PBEsol gives the (1 1 0) face of MgNi2Ta (space group P4/mmm) (6.5 Å film) a specific surface energy of 1.85 J m⁻².

PET-OMat-S (machine-learned potential) predicts that the (1 0 0) face of BBaRh (space group P4/nmm) (9.7 Å film) has a specific surface energy of 0.72 J m⁻².

MEAM (force field) gives the (1 0 0) face of Pd3Ti2 (space group Cmcm) (14.1 Å film) (remark: doubtful) a specific surface energy of 2.03 J m⁻².

HSEsol gives the (1 0 0) face of NiRh (space group I41/amd) (5.4 Å film) (remark: doubtful: it includes the strain energy of another functional's geometry) a specific surface energy of 1.66 J m⁻².

PET-MAD-S 1.6 (machine-learned potential) gives the (1 1 0) face of MgRu2V (space group P4/mmm) (8.4 Å film) a specific surface energy of 2.40 J m⁻².

r2SCAN+D3(BJ)-ATM+SOC gives the (101) surface of Mg2HfZn3 (space group P4/mmm) (12.0 Å film) (remark: doubtful: it includes the strain energy of another functional's geometry) a specific surface energy of 1.54 J m⁻².

HSE12 gives the (1 1 0) face of Ni3Sr2 (space group Cmce) (4.5 Å film) (remark: doubtful: it includes the strain energy of another functional's geometry) a specific surface energy of 0.64 J m⁻².

PBEsol gives the (11-20) face of BiCsF6Hg (space group P312) (12.5 Å film) a specific surface energy of 0.17 J m⁻².

r2SCAN predicts that the (100) surface of La2ScTe2S2 (space group I4/mmm) (7.2 Å film) has a specific surface energy of 0.59 J m⁻².

r2SCAN predicts that the (1 1 0) face of CuInS2 (space group Pnma) (9.2 Å film) has a specific surface energy of 0.41 J m⁻².

PBEsol gives the (1 0 0) face of MgS2SeZn2 (space group Imm2) (5.8 Å film) a specific surface energy of 0.52 J m⁻².

HSE06 predicts that the (110) surface of RuAl8 (space group I4/mmm) (11.9 Å film) (remark: doubtful: it includes the strain energy of another functional's geometry) has a specific surface energy of 1.14 J m⁻².

SevenNet-l3i5 (machine-learned potential) gives the (11-20) face of ordered Ba0.5Ca0.5PtGa (space group P-3m1) (4.4 Å film) a specific surface energy of 0.59 J m⁻².

SevenNet-l3i5 (machine-learned potential) gives the (1 0 0) face of GaLaO4Sr (space group I4mm) (5.8 Å film) a specific surface energy of 1.04 J m⁻².

r2SCAN gives the (11-20) face of Ca2SnTe3 (space group P-3m1) (4.5 Å film) a specific surface energy of 0.37 J m⁻².

HSE06 predicts that the (0 1 0) face of AsBaSb (space group P21/m) (8.5 Å film) (remark: doubtful: it includes the strain energy of another functional's geometry) has a specific surface energy of 0.35 J m⁻².